1. hexagonal SiP2O7 (P63/m, #176), +2% (0001) biaxial strain: DFT (PBEsol) E(ε) − E(0) 3.354 meV atom⁻¹, mean biaxial stress (tension positive) 2.745 GPa
2. trigonal Ga3In5Se8 (P3m1, #156), [0001], [1-100] shear strain component = +1.2%: r2SCAN+D3(BJ) E(ε) − E(0) 0.107 meV atom⁻¹, shear stress 0.109 GPa
3. γ''-FeN, +1.2% (001) biaxial strain: PET-MAD-S 1.6 (machine-learned potential) E(ε) − E(0) 2.808 meV atom⁻¹, mean biaxial stress (tension positive) 3.894 GPa
4. rhombohedral Al3GaO6 (R3, #146), [11-20], [1-100] shear strain component = +1.5%: DFT (PBEsol) E(ε) − E(0) 0.880 meV atom⁻¹, shear stress 2.123 GPa